band alignment in G0W0 (on r²SCAN's bands) gives a (110)-oriented Al<sub>2</sub>MgSiN<sub>4</sub> surface (I-42m, #121) (remark: from the mean of two faces 0.8 eV apart) an ionisation energy by G0W0 at the most stable face of 7.46 eV and an electron affinity by G0W0 of 2.17 eV.

r²SCAN+rVV10 gives InTa<sub>3</sub> (Pm-3n, #223) a calculated band gap of 0.00 eV.